Calculated properties

Li8GeO6 in R-3
functional: PBEsol
remark: doubtful
hole eff. mass (directional harmonic avg.): 2.507 m_0

TiMoRh3Co3 in P-4m2
functional: PBE
D(E) averaged from about 0.2 eV below to about 0.2 eV above E_F: 0.748 states/eV per atom

RbAu4Al6 in P-6m2
functional: vdW-DF
remark: doubtful: it includes the strain energy of another functional's geometry
ΔH_f: -0.36 eV/atom

VTiCN in R3m
functional: r2SCAN
unit-cell edge length a: 2.967 Å
lattice parameter c: 14.62 Å
mass per unit volume: 5.579 g/cm3
average nearest-neighbor distance: 2.085 Å
d_min(V–first shell): 2.059 Å
longest V–neighbour distance in the first coordination sphere: 2.114 Å

Hg3STe2 in P3m1
functional: LDA
cell volume per atom: 30.5 A^3/atom

InS, 2D form, +0.5% in-plane biaxial strain
functional: PW91
electron affinity χ: 3.77 eV

MoP2 in C2/m
functional: rVV10
D(E) averaged from about 0.2 eV below to about 0.2 eV above E_F: 0.230 states/eV per atom

Ag3Cu3Sn2 in Pm
functional: PBE
remark: doubtful: it includes the strain energy of another functional's geometry
ΔH_f: 0.07 eV/atom

InGaS3 in C2/m, +2% biaxial strain in (100), no Poisson relaxation
functional: PBE
electron band mass: 0.10 m_0

BaPbZr2O6 in Pm
functional: LDA
remark: without LO-TO splitting
highest optical phonon frequency at Γ: 788 cm-1

cubic KTaO3, (001) in-plane biaxial strain of -1%
functional: PBEsol
electron band mass: 0.38 m_0
experimental value: unstrained KTaO3 (perovskite, Pm-3m): electron mass = 0.8 m_e (density-of-states, Seebeck coefficient)

La3Sc3Tl2C2 in P-4m2, (001) in-plane biaxial strain of -3%
functional: PBEsol
relative change in the (001) interplanar spacing: 1.841 %

PbSi2C2Sn in P3m1
functional: LDA
D(E) averaged from about 0.2 eV below to about 0.2 eV above E_F: 0.301 states/eV per atom

Fe3Li in Pm-3m
functional: LDA
cell volume per atom: 10.1 A^3/atom

CsLiZnF4 in P4/mmm, P = 4 GPa
functional: PBE+D3
electron band mass: 0.54 m_0

InSi2VO8 in I-4m2
functional: SevenNet-l3i5 (machine-learned potential)
single-crystal elastic constant C44: 40.33 GPa
Poisson's ratio (Voigt–Reuss–Hill average): 0.357
polycrystalline longitudinal sound velocity: 7.718 km/s
transverse wave speed c_T in a polycrystalline solid: 3.640 km/s
Θ_D (elastic): 556.9 K

In4Se3S in R3m, (0001) in-plane biaxial strain of -2.4%
functional: PBE+D3(BJ)
relative change in the (0001) interplanar spacing: 2.054 %

Pt3NiAl4 in R3, +1% biaxial strain in (0001), no Poisson relaxation
functional: PET-OMAD-S (machine-learned potential)
strain-induced change in total energy: 3.369 meV atom⁻¹
⟨σ_∥⟩ (tension positive): 3.786 GPa

Mo2STe3 in P3m1, (0001) in-plane biaxial strain of +2%
functional: rev-vdW-DF2
remark: doubtful
strain-induced change in total energy: 9.057 meV atom⁻¹

VTaSe4 in P-6m2, -3% biaxial strain in (0001), no Poisson relaxation
functional: r2SCAN
theoretical band gap: 0.00 eV

Pt2GeSi in Pmc2_1
functional: PBE
D(E) averaged from about 0.2 eV below to about 0.2 eV above E_F: 0.247 states/eV per atom

SnO2 in P3121
functional: PBEsol
remark: doubtful
hole eff. mass (directional harmonic avg.): 4.297 m_0

Nb4C2PS in P-6m2
functional: SevenNet-l3i5 (machine-learned potential)
cell volume per atom: 13.9 A^3/atom

Ti2MoN3 in Immm
functional: PBEsol
ΔH_f: -1.44 eV/atom

B2 AuZn in Pm-3m
functional: rVV10
D(E) averaged from about 0.2 eV below to about 0.2 eV above E_F: 0.250 states/eV per atom
⟨v_F⟩: 14.47 10⁵ m/s

GeTaCSn in P3m1
functional: WC
remark: doubtful: it includes the strain energy of another functional's geometry
ΔH_f: 0.62 eV/atom

CuGaO2 in P3m1, P = 4 GPa
functional: RPBE+D3
remark: doubtful: the run may have ended in a false, metastable or unconverged electronic or spin state
total magnetic moment per atom: 0.00 Bohr magnetons per atom

K2NiF4-type Sr2RuO4, (001) in-plane biaxial strain of -1.5%
functional: PBEsol
D(E) averaged from about 0.2 eV below to about 0.2 eV above E_F: 0.418 states/eV per atom
strain-induced change in total energy: 7.327 meV atom⁻¹
⟨σ_∥⟩ (tension positive): -6.115 GPa

NbSi7C8 in R3m
functional: SevenNet-l3i5 (machine-learned potential)
remark: without LO-TO splitting
highest optical phonon frequency at Γ: 861 cm-1

HfTi2NiSi4 in Pm, -1.5% strain along the [001] axis, no transverse cell relaxation
functional: PBEsol
average nearest-neighbor distance: 2.447 Å
d_min(Si–first shell): 2.270 Å
longest Si–neighbour distance in the first coordination sphere: 2.773 Å

TaNbO5 in P2_1/m
functional: PBE
cell volume per atom: 14.0 A^3/atom

PtNi3Si4 in Pm, uniaxial strain ∥ [010]: -3%
functional: r2SCAN
D(E) averaged from about 0.2 eV below to about 0.2 eV above E_F: 0.306 states/eV per atom